Calculated properties

Mn₃AuZn₂ in Cmmm, orthorhombic, +1.6% [001] uniaxial strain by WC → magnetic moment per atom 1.60 μB per atom
Cu2As2S3TeSe2 in Cm by PBE+rVV10L → electronic density of states near the Fermi level (within about 0.2 eV) 0.301 states/eV per atom
Ba₃MnV₂O₉ in P6₃/mmc, hexagonal by PBE+U → calculated Eg sampled on the k-grid (possibly larger than the full-zone gap, set to 0 when less than 0.1 eV) 1.62 eV
TiSiC₂ in P3m1, trigonal, (0001) in-plane biaxial strain of -2% by DFT-LDA → mean atomic volume 11.1 Å3/atom
Hf2Nb3N5 in R-3m by PET-OMAD-S (machine-learned potential) → single-crystal elastic constant C44 206.1 GPa, Poisson's ratio (Hill) 0.273, longitudinal sound speed in the polycrystalline material 6.664 km/s, polycrystalline shear wave velocity 3.722 km/s, Debye temperature ΘD from the average sound velocity 557.8 K
CoAgAl in P3m1, trigonal, (0001) in-plane biaxial strain of +2.4% by DFT-LDA → electronic density of states near the Fermi level (within about 0.2 eV) 0.803 states/eV per atom, mean magnitude of the group velocity on the Fermi surface 3.070 10⁵ m/s, degree of spin polarisation around EF -42.30 %, highest spin moment of any atom 0.963 μB
Cd₂GeSiO₆ in R3, rhombohedral by DFT (PBE) → electron band mass 0.23 m_0
CsBa₂AsCl₂ in P-6m2, hexagonal by DFT (PBE) → G_Hill 9.78 GPa, polycrystalline Young's modulus (Hill) 25.31 GPa, single-crystal elastic constant C11 36.66 GPa, single-crystal elastic constant C12 16.85 GPa, single-crystal elastic constant C13 9.50 GPa